Calculated properties

According to HSE06 on r2SCAN geometries, an H atom (of a hydroxyl; nearest O at 0.974 and 2.39 Å; its O has Ga at 1.94 Å (which has 4 O), Zn at 2.11 Å (4 O), In at 2.24 Å (6 O)) at interstitial H (charge +1; as a hydroxyl; nearest metals Ga at 2.3 Å, Zn at 2.6 Å, In at 2.6 Å, Zn at 3.1 Å and Zn at 3.4 Å) in low-density amorphous structure of InGaZnO$_4$ at 5.24 grams per cubic centimetre (remark: such values missed their lab check, which had only other elements; a learned potential made the glass) has a ²H quadrupole coupling constant C_Q of 0.276 MHz and a quadrupolar asymmetry parameter η$_Q$ of 0.07.